Task: estimate the PET-OMat-S (machine-learned potential) result for AlB4P4Sb (I-4).
Answer: elastic stiffness c44 110.3 GPa, polycrystalline Poisson's ratio ν (Hill average) 0.193, empirically estimated Vickers hardness 14.21 GPa, longitudinal acoustic velocity (polycrystalline average) 8.277 km/s, transverse acoustic velocity vT in polycrystalline form 5.108 km/s and ΘD (elastic) 687.3 K

Task: estimate the PBEsol result for Cd3Hg2STe4 (R3m, #160).
Answer: elastic stiffness c44 12.12 GPa, polycrystalline Poisson's ratio ν (Hill average) 0.355, longitudinal acoustic velocity (polycrystalline average) 3.078 km/s, transverse acoustic velocity vT in polycrystalline form 1.459 km/s and ΘD (elastic) 153.4 K

Task: estimate the PET-OMat-S (machine-learned potential) result for SrPdZnAl2 (I4mm, #107).
Answer: elastic stiffness c44 35.46 GPa, polycrystalline Poisson's ratio ν (Hill average) 0.315, longitudinal acoustic velocity (polycrystalline average) 4.276 km/s, transverse acoustic velocity vT in polycrystalline form 2.224 km/s and ΘD (elastic) 269.5 K

Task: estimate the SevenNet-l3i5 (machine-learned potential) result for Ni3CuSn2 (P6/mmm, #191).
Answer: elastic stiffness c44 39.74 GPa, polycrystalline Poisson's ratio ν (Hill average) 0.365, longitudinal acoustic velocity (polycrystalline average) 4.566 km/s, transverse acoustic velocity vT in polycrystalline form 2.103 km/s and ΘD (elastic) 277.1 K

Task: estimate the PBEsol result for LiBaAlSb2 (I-4m2, #119).
Answer: elastic stiffness c44 17.14 GPa, polycrystalline Poisson's ratio ν (Hill average) 0.274, longitudinal acoustic velocity (polycrystalline average) 3.704 km/s, transverse acoustic velocity vT in polycrystalline form 2.065 km/s and ΘD (elastic) 227.9 K

Task: estimate the HSE06 result for ordered Mg0.5Zn0.5Y (Fm-3m, #225).
Answer: elastic stiffness c44 46.10 GPa, polycrystalline Poisson's ratio ν (Hill average) 0.273, longitudinal acoustic velocity (polycrystalline average) 4.425 km/s, transverse acoustic velocity vT in polycrystalline form 2.474 km/s and ΘD (elastic) 279.6 K

Task: estimate the PET-OMAD-S (machine-learned potential) result for TiCu2Sb (P4/mmm, #123).
Answer: elastic stiffness c44 60.75 GPa, polycrystalline Poisson's ratio ν (Hill average) 0.292, longitudinal acoustic velocity (polycrystalline average) 4.916 km/s, transverse acoustic velocity vT in polycrystalline form 2.667 km/s and ΘD (elastic) 359.6 K

Task: estimate the PET-OMat-S (machine-learned potential) result for Ti6Ga2P (P-62m, #189).
Answer: elastic stiffness c44 85.56 GPa, polycrystalline Poisson's ratio ν (Hill average) 0.275, longitudinal acoustic velocity (polycrystalline average) 6.447 km/s, transverse acoustic velocity vT in polycrystalline form 3.589 km/s and ΘD (elastic) 471.6 K

Task: estimate the PET-OMAD-S (machine-learned potential) result for ordered ScP0.5As0.5 (R-3m, #166).
Answer: elastic stiffness c44 74.22 GPa, polycrystalline Poisson's ratio ν (Hill average) 0.246, longitudinal acoustic velocity (polycrystalline average) 6.161 km/s, transverse acoustic velocity vT in polycrystalline form 3.574 km/s and ΘD (elastic) 442.8 K

Q: What does MACE-MPA-0 (machine-learned potential) give for Zr4ZnC2Sb (P-6m2, #187)?
A: The elastic stiffness c44 is 58.59 GPa, the polycrystalline Poisson's ratio ν (Hill average) is 0.286, the longitudinal acoustic velocity (polycrystalline average) is 5.386 km/s, the transverse acoustic velocity vT in polycrystalline form is 2.946 km/s and the ΘD (elastic) is 376.7 K.

Q: What does PET-MAD-S 1.6 (machine-learned potential) give for LaAuGa2 (R-3m, #166)?
A: The elastic stiffness c44 is 42.16 GPa, the polycrystalline Poisson's ratio ν (Hill average) is 0.292, the longitudinal acoustic velocity (polycrystalline average) is 3.784 km/s, the transverse acoustic velocity vT in polycrystalline form is 2.049 km/s and the ΘD (elastic) is 242.8 K.

Task: estimate the PET-OMAD-S (machine-learned potential) result for BaCaAgAu2 (I-4m2, #119).
Answer: elastic stiffness c44 19.72 GPa, polycrystalline Poisson's ratio ν (Hill average) 0.344, longitudinal acoustic velocity (polycrystalline average) 2.889 km/s, transverse acoustic velocity vT in polycrystalline form 1.408 km/s and ΘD (elastic) 159.3 K

Q: What does EAM (force field) give for AgCu2Al (I4/mmm, #139)?
A: The elastic stiffness c44 is 51.43 GPa and the polycrystalline Poisson's ratio ν (Hill average) is 0.370.

Task: estimate the PET-OMat-S (machine-learned potential) result for BaEu4Cd (P4/mmm, #123).
Answer: elastic stiffness c44 12.42 GPa, polycrystalline Poisson's ratio ν (Hill average) 0.198, longitudinal acoustic velocity (polycrystalline average) 2.163 km/s, transverse acoustic velocity vT in polycrystalline form 1.328 km/s and ΘD (elastic) 124.8 K

Q: What does PET-MAD-S 1.6 (machine-learned potential) give for Cu3Ir (I4/mmm, #139)?
A: The elastic stiffness c44 is 105.9 GPa, the polycrystalline Poisson's ratio ν (Hill average) is 0.341, the longitudinal acoustic velocity (polycrystalline average) is 4.657 km/s, the transverse acoustic velocity vT in polycrystalline form is 2.288 km/s and the ΘD (elastic) is 331.6 K.

Q: What does PET-OMAD-S (machine-learned potential) give for LiZnSeCl (R3m, #160)?
A: The elastic stiffness c44 is 8.21 GPa, the polycrystalline Poisson's ratio ν (Hill average) is 0.336, the longitudinal acoustic velocity (polycrystalline average) is 3.959 km/s, the transverse acoustic velocity vT in polycrystalline form is 1.969 km/s and the ΘD (elastic) is 235.4 K.

Task: estimate the PET-OMat-S (machine-learned potential) result for Mg2YNi2 (I4/mmm, #139).
Answer: elastic stiffness c44 21.92 GPa, polycrystalline Poisson's ratio ν (Hill average) 0.354, longitudinal acoustic velocity (polycrystalline average) 4.689 km/s, transverse acoustic velocity vT in polycrystalline form 2.232 km/s and ΘD (elastic) 283.6 K

Task: estimate the PET-OMAD-S (machine-learned potential) result for SrScSn (P4/nmm).
Answer: elastic stiffness c44 20.68 GPa, polycrystalline Poisson's ratio ν (Hill average) 0.271, longitudinal acoustic velocity (polycrystalline average) 3.891 km/s, transverse acoustic velocity vT in polycrystalline form 2.182 km/s and ΘD (elastic) 232.7 K

Q: What does PET-MAD-S 1.6 (machine-learned potential) give for CdZrZn2 (P4/mmm, #123) (remark: doubtful: it relaxed to a cell whose proportions differ from the given one's by over 8%)?
A: The elastic stiffness c44 is 58.23 GPa, the polycrystalline Poisson's ratio ν (Hill average) is 0.344, the longitudinal acoustic velocity (polycrystalline average) is 4.051 km/s, the transverse acoustic velocity vT in polycrystalline form is 1.977 km/s and the ΘD (elastic) is 252.3 K.

Q: What does PET-OMAD-S (machine-learned potential) give for RbGeP (R3m, #160)?
A: The elastic stiffness c44 is 21.70 GPa, the polycrystalline Poisson's ratio ν (Hill average) is 0.233, the longitudinal acoustic velocity (polycrystalline average) is 4.082 km/s, the transverse acoustic velocity vT in polycrystalline form is 2.410 km/s and the ΘD (elastic) is 267.2 K.

Task: estimate the PET-OMat-S+D3(BJ) (machine-learned potential) result for Cd3Zn2SeTe4 (I-4m2, #119).
Answer: elastic stiffness c44 21.20 GPa, polycrystalline Poisson's ratio ν (Hill average) 0.343, longitudinal acoustic velocity (polycrystalline average) 3.389 km/s, transverse acoustic velocity vT in polycrystalline form 1.656 km/s and ΘD (elastic) 176.9 K

Task: estimate the SevenNet-0 (machine-learned potential) result for ordered Mg0.8Zn0.2S (I-4m2, #119).
Answer: elastic stiffness c44 32.80 GPa, polycrystalline Poisson's ratio ν (Hill average) 0.316, longitudinal acoustic velocity (polycrystalline average) 6.080 km/s, transverse acoustic velocity vT in polycrystalline form 3.152 km/s and ΘD (elastic) 371.9 K

Q: What does PET-OMat-S (machine-learned potential) give for Ga3AlAs2Bi2 (P3m1, #156)?
A: The elastic stiffness c44 is 21.42 GPa, the polycrystalline Poisson's ratio ν (Hill average) is 0.279, the longitudinal acoustic velocity (polycrystalline average) is 3.584 km/s, the transverse acoustic velocity vT in polycrystalline form is 1.986 km/s and the ΘD (elastic) is 215.7 K.

Task: estimate the PBEsol result for MgAgCuIn (F-43m, #216).
Answer: elastic stiffness c44 57.96 GPa, direction-averaged Drude plasma frequency 7.626 eV, ρ0λ averaged over transport directions 11.45 10⁻¹⁶ Ω m² and polycrystalline Poisson's ratio ν (Hill average) 0.360

Task: estimate the PET-OMat-S (machine-learned potential) result for Ba2AuSb (P4/mmm, #123).
Answer: elastic stiffness c44 13.47 GPa, polycrystalline Poisson's ratio ν (Hill average) 0.295, longitudinal acoustic velocity (polycrystalline average) 2.666 km/s, transverse acoustic velocity vT in polycrystalline form 1.437 km/s and ΘD (elastic) 144.2 K

Q: What does PET-OMat-S (machine-learned potential) give for ordered HgSe0.2Te0.8 (R3m, #160)?
A: The elastic stiffness c44 is 12.19 GPa, the polycrystalline Poisson's ratio ν (Hill average) is 0.312, the longitudinal acoustic velocity (polycrystalline average) is 2.632 km/s, the transverse acoustic velocity vT in polycrystalline form is 1.377 km/s and the ΘD (elastic) is 139.2 K.

Q: What does PET-OMat-S (machine-learned potential) give for Y3PtZn2 (P-3m1, #164)?
A: The elastic stiffness c44 is 27.01 GPa, the polycrystalline Poisson's ratio ν (Hill average) is 0.327, the longitudinal acoustic velocity (polycrystalline average) is 3.926 km/s, the transverse acoustic velocity vT in polycrystalline form is 1.990 km/s and the ΘD (elastic) is 236.3 K.

Q: What does PET-OMat-S (machine-learned potential) give for V2In (I4/mmm)?
A: The elastic stiffness c44 is 91.51 GPa, the polycrystalline Poisson's ratio ν (Hill average) is 0.242, the longitudinal acoustic velocity (polycrystalline average) is 5.600 km/s, the transverse acoustic velocity vT in polycrystalline form is 3.265 km/s and the ΘD (elastic) is 425.6 K.

Task: estimate the MACE-MPA-0 (machine-learned potential) result for Au2PdSn (I-4m2, #119).
Answer: elastic stiffness c44 18.23 GPa, polycrystalline Poisson's ratio ν (Hill average) 0.438, longitudinal acoustic velocity (polycrystalline average) 3.032 km/s, transverse acoustic velocity vT in polycrystalline form 1.007 km/s and ΘD (elastic) 129.1 K

Task: estimate the PET-MAD-S 1.6 (machine-learned potential) result for RbSnAs (R3m).
Answer: elastic stiffness c44 20.71 GPa, polycrystalline Poisson's ratio ν (Hill average) 0.215, longitudinal acoustic velocity (polycrystalline average) 3.503 km/s, transverse acoustic velocity vT in polycrystalline form 2.109 km/s and ΘD (elastic) 215.3 K

Task: estimate the MACE-MPA-0 (machine-learned potential) result for Zr2CO (R-3m, #166).
Answer: elastic stiffness c44 98.41 GPa, polycrystalline Poisson's ratio ν (Hill average) 0.303, longitudinal acoustic velocity (polycrystalline average) 7.226 km/s, transverse acoustic velocity vT in polycrystalline form 3.838 km/s and ΘD (elastic) 547.2 K

Q: What does PBEsol give for MgHg3SeTe3 (R3m, #160)?
A: The elastic stiffness c44 is 10.70 GPa, the polycrystalline Poisson's ratio ν (Hill average) is 0.351, the longitudinal acoustic velocity (polycrystalline average) is 2.857 km/s, the transverse acoustic velocity vT in polycrystalline form is 1.368 km/s and the ΘD (elastic) is 143.4 K.